Calculated properties

Crystal & Case & Method & Remark & Mean initial-state Ga 2p binding-energy shift (relative to the mean line inside the In0.5Ga0.5As) [eV] & Lowest initial-state Ga 2p binding-energy shift (relative to the mean line inside the In0.5Ga0.5As) [eV] & Highest initial-state Ga 2p binding-energy shift (relative to the mean line inside the In0.5Ga0.5As) [eV] \\
\hline
In0.5Al0.5As coherently grown on (001)-oriented In0.5Ga0.5As & model's 24 Ga atoms bonded to four As in the In0.5Ga0.5As in a stack & PBEsol on HSE06 geometries & atoms' shifts narrowly missed their lab check; one small model of the interface; the alloy is an ordered stand-in & 0.00 & -0.01 & 0.01 \\